Calculated properties

Within r²SCAN+rVV10, Er on Ge's site in cristobalite-like GeSe2 (I-42d) is found to have a Bader charge on Er for defect charge state q = +1 of 1.86 e and a Bader charge on Er for defect charge state q = -1 of 1.82 e.
Within DFT-r2SCAN, Er substituting for La (ErLa) in rhombohedral lanthanum aluminate (R-3c, No. 167) is found to have a Bader charge on Er for defect charge state q = 0 of 2.23 e.
Within r²SCAN+rVV10, Er substituting for Mg (ErMg) in ordered Mg<sub>0.75</sub>Cd<sub>0.25</sub>Te (P-43m, No. 215) (alloy with ordered site occupancies) is found to have a Bader charge on Er for defect charge state q = +1 of 1.77 e and a Bader charge on Er for defect charge state q = -1 of 1.71 e.